According to PET-OMAD-S (machine-learned potential), příbramite (CuSbSe2) in Pnma (-3% biaxial strain in the (010) plane) has a mean atomic volume of 22.3 Å³ per atom.

According to revPBE, PdNi3Ag2Sn2 in Pm ((010) biaxial strain, ε∥ = +1.5%, ε⊥ = 0) has an electronic DOS in a window of about ±0.2 eV centered on the Fermi energy of 0.648 states/eV per atom, a strain energy of 5.236 meV/atom and a mean biaxial stress (tension positive) of 3.207 GPa.